Simulation summary

Q: What does DFT (r2SCAN) give for Zr2La2S7 (space group Fd-3m)?
A: The average volume per atom is 25.0 Å^3/atom.

Task: estimate the DFT (PBEsol) result for ZnAgTe2 (space group Aem2).
Answer: crystal density 6.174 g/cm³, average nearest-neighbor distance ⟨dNN⟩ 2.631 Å, lattice parameter a 8.757 Å, lattice constant b 8.622 Å and cell length c 12.21 Å

Task: estimate the optB88-vdW result for YSc4InN6 (space group P3m1).
Answer: calculated minimum direct band gap 1.155 eV

Q: What does HSE12 give for AgPd2Eu2 (space group C2/c)?
A: The near-Fermi-level density of states (DOS, window half-width ≈ 0.2 eV) is 0.262 states/eV per atom, the spin polarization P close to the Fermi level is 21.73 % and the maximum site-projected spin moment is 6.994 μ_B.

Task: estimate the DFT (PBEsol) result for Al2Ni3Mn (space group P-3m1).
Answer: average volume per atom 11.7 Å^3/atom

Q: What does r²SCAN+rVV10 give for Sc6GeTe4S (space group C2/m)?
A: The near-Fermi-level density of states (DOS, window half-width ≈ 0.4 eV) is 0.536 states/eV per atom.

Task: estimate the PET-OMat-S+D3(BJ) (machine-learned potential) result for PtSnHfSe6 (space group R3) (remark: doubtful: it relaxed to a cell whose proportions differ from the given one's by over 8%).
Answer: modulus of rigidity (Hill average) 11.91 GPa, aggregate Young's modulus Y (VRH) 32.62 GPa, C11 80.10 GPa, C12 62.93 GPa, C13 24.51 GPa and C33 39.56 GPa

Q: What does TASK give for Ag2CaS2 (space group P-3m1)?
A: The strong-absorption edge at α = 10 × 10⁴ cm⁻¹ is 3.907 eV, the power reflection coefficient at 589 nm is 19.20 %, the index of refraction n for 589 nm light is 2.557, the extinction coefficient at 589 nm is 0.084, the index of refraction n for 193 nm light is 2.380 and the extinction coefficient at 193 nm is 1.425.

Task: estimate the DFT (r2SCAN) result for VSi2C3 (space group Cm).
Answer: average volume per atom 10.8 Å^3/atom

Task: estimate the DFT (r2SCAN) result for Mg2Ge3 (space group C2/m).
Answer: formation enthalpy 0.10 eV/atom

Task: estimate the DFT (PBEsol) result for Sr4PBiSe (space group I4mm).
Answer: formation enthalpy -1.03 eV/atom

Task: estimate the rVV10 result for C34H20F4O2 (space group P-1) (under 1.5 GPa) (remark: doubtful).
Answer: reciprocal of the direction-averaged inverse hole effective mass 1.514 m_e

Q: What does DFT (r2SCAN) give for Al3AuNb2 (space group R-3m) (in the unit cell of Nb2NiAl3)?
A: The C44 is 146.7 GPa, the Poisson's ratio from the Hill-averaged bulk and shear moduli is 0.241, the longitudinal sound speed in the polycrystalline material is 6.988 km/s, the transverse elastic wave velocity in the polycrystal is 4.085 km/s and the elastic Debye temperature θD is 549.1 K.

Task: estimate the DFT (r2SCAN) result for Ag2ZnSiSe2Te2 (space group C2).
Answer: me* 0.11 m_e

Task: estimate the PET-OMat-S (machine-learned potential) result for Rh5Ni (space group P4/mmm).
Answer: formation enthalpy 0.02 eV/atom

Q: What does DFT (r2SCAN) give for Zr2Ni12Si7 (space group P-3) (-3.6% biaxial strain in the (11-20) plane, other dimensions held)?
A: The average nearest-neighbor distance ⟨dNN⟩ is 2.260 Å, the shortest Ni nearest-neighbour distance is 2.185 Å and the maximum distance from Ni to its first-shell neighbors is 2.710 Å.

Task: estimate the DFT (LDA) result for LaFe2Ga (space group P63/mmc) (remark: doubtful).
Answer: formation enthalpy -0.22 eV/atom

Task: estimate the DFT (PBEsol) result for Mg6TiSe8 (space group Fm-3m).
Answer: C12 30.35 GPa, C44 32.63 GPa, Poisson's ratio from the Hill-averaged bulk and shear moduli 0.242, longitudinal sound speed in the polycrystalline material 4.889 km/s, transverse elastic wave velocity in the polycrystal 2.850 km/s and elastic Debye temperature θD 340.5 K

Task: estimate the optB88-vdW result for KAuCl4 (space group P21/c).
Answer: me* 0.79 m_e

Task: estimate the DFT (PBEsol) result for Ga2Ni3IrMn2 (space group P-4m2).
Answer: near-Fermi-level density of states (DOS, window half-width ≈ 0.2 eV) 0.575 states/eV per atom, spin polarization P close to the Fermi level 14.29 %, maximum site-projected spin moment 3.211 μ_B, orbital moment m_orb of the most strongly magnetic element 0.049 μ_B, modulus of rigidity (Hill average) 73.00 GPa and aggregate Young's modulus Y (VRH) 194.5 GPa

Task: estimate the HSE06+D3 result for CH3N3O2Se (space group P-1) (-0.8% biaxial strain in the (010) plane).
Answer: average volume per atom 12.0 Å^3/atom

Q: What does B3PW91 give for ZrHfO6 (space group Pm)?
A: The calculated energy band gap is 5.71 eV.

Task: estimate the DFT (PBEsol) result for Fe9PdPt2 (space group P4/mmm) (-1.5% [001] uniaxial strain).
Answer: near-Fermi-level density of states (DOS, window half-width ≈ 0.4 eV) 1.181 states/eV per atom, spin polarization P close to the Fermi level -38.19 % and maximum site-projected spin moment 2.652 μ_B

Q: What does DFT (PBEsol) give for Gd2Co2B3C (space group P1) (at 6 GPa)?
A: The near-Fermi-level density of states (DOS, window half-width ≈ 0.2 eV) is 0.604 states/eV per atom, the spin polarization P close to the Fermi level is -4.74 % and the maximum site-projected spin moment is 6.926 μ_B.